{"compound": "MoNbSe3Te", "space_group": "P3m1", "system": "+1.6% (0001) biaxial strain", "method": "PBE+D3(BJ)", "(0001) out-of-plane strain [%]": -0.692}
{"compound": "LiMg7", "space_group": "P-6m2", "system": "-1.5% (0001) biaxial strain", "method": "DFT (PBEsol)", "(0001) out-of-plane strain [%]": 0.781}
{"compound": "CdI2-type iridium ditelluride", "system": "+1% (0001) biaxial strain", "method": "PBE+D3(BJ)", "(0001) out-of-plane strain [%]": -0.999}
{"compound": "Ga2AlP2As", "space_group": "P3m1", "system": "-1.2% biaxial strain in the (0001) plane", "method": "DFT (PBE)", "(0001) out-of-plane strain [%]": 0.543}
{"compound": "Ge2Y2Te5", "space_group": "P-3m1", "system": "-3% (0001) biaxial strain", "method": "rev-vdW-DF2", "(0001) out-of-plane strain [%]": 2.055}
{"compound": "FeBi2ScO6", "space_group": "R3", "system": "+0.75% (0001) biaxial strain", "method": "DFT (PBEsol)", "remark": "not the ground state", "(0001) out-of-plane strain [%]": -0.616}
{"compound": "tungsten phosphide", "space_group": "P-6m2", "system": "-3% (0001) biaxial strain", "method": "DFT (PBEsol)", "(0001) out-of-plane strain [%]": 2.220}
{"compound": "MoWSeSTe2", "space_group": "P3m1", "system": "+4.5% (0001) biaxial strain", "method": "rev-vdW-DF2", "(0001) out-of-plane strain [%]": -2.065}